r²SCAN gives Ca2Mg12Au7 (P-6) (remark: metallic, and in good metals electrons carry most of the heat) a bulk/shear modulus ratio of 3.30, a longitudinal sound velocity vL of 3.64 km/s, a S-wave velocity VS of 1.69 km/s, a Debye sound velocity vD of 1.90 km/s, a characteristic Debye temperature Θ of 205 K and a κ_min of 0.51 W m⁻¹ K⁻¹.
r²SCAN gives CaCuN (Cmcm) an average QTAIM atomic volume of Ca of 14.0 Å³, an average QTAIM atomic volume of Cu of 19.9 Å³ and an average QTAIM atomic volume of N of 17.2 Å³.
r2SCAN+rVV10 predicts that CsRbPtH2 (R3m) has an energy separation ΔE to the next valence band of 0.00 eV.
r²SCAN predicts that MgNi2In2 (P2_1/m) has a real part of the dielectric function at 633 nm of 3.7 and an imaginary permittivity ε″ at 633 nm of 12.
r²SCAN predicts that Y3Ag2 (Pbam) has a resistivity × MFP, worst axis of 65.3 ×10⁻¹⁶ Ω m².
r²SCAN gives Pd2GaBi (Pmmn) a volume-normalised absorption cross-section of a small spherical particle in water over 400–700 nm of 17 μm²/μm³ and a volume-normalised absorption cross-section of a small spherical particle in water over 700–1350 nm of 4.4 μm²/μm³.
r²SCAN gives Cr2TeSe2 (Immm) a Cr-projected spin moment magnitude from a calculation with spin-orbit coupling of 3.06 μB, a Te-projected spin moment magnitude from a calculation with spin-orbit coupling of 0.16 μB, a Se-projected spin moment magnitude from a calculation with spin-orbit coupling of 0.20 μB and a net spin moment μS from a spin-orbit calculation of 6.02 μB per formula unit.
r²SCAN predicts that Pd13Ga5 (C2/m) has a free-carrier plasma frequency of 3.62 eV, a root-mean-square Fermi velocity of 5.66 ×10⁵ m/s, a product of resistivity and mean free path of 22.4 ×10⁻¹⁶ Ω m², a smallest principal plasma frequency of 2.96 eV, a highest plasma frequency ωp in any direction of 4.09 eV and an electrical resistivity times electron mean free path (ρ·λ) for transport along the best axis of 18.2 ×10⁻¹⁶ Ω m².
r2SCAN+rVV10 gives Ba12Rh5Ag (C2/m) a magnetization M of 0.00 Bohr magnetons per atom.
HSE06 gives LiSeBr4 (P-1) a calculated minimum direct energy gap of 1.12 eV.
r²SCAN gives Ni2NbSn (P6_3/mmc) a Vzz at the Ni nucleus of 0.01 ×10²¹ V/m², a Vzz at the Nb nucleus of -6.30 ×10²¹ V/m², an EFG asymmetry parameter η at the Nb site of 0.00, a Nb quadrupolar coupling constant CQ (absolute value) of 48.7 MHz, a highest zero-field quadrupole resonance frequency of the Nb nuclei of 8.12 MHz and a Vzz at the Sn nucleus of 12.9 ×10²¹ V/m².
r²SCAN gives La3Au3Al (C2/m) a La 5d partial density of states at the Fermi level per eV per La atom of 1.15, a La 4f partial density of states at the Fermi level per eV per La atom of 0.12, an Au 5d partial density of states at the Fermi level per eV per Au atom of 0.073 and an Al 3p partial density of states at the Fermi level per eV per Al atom of 0.78.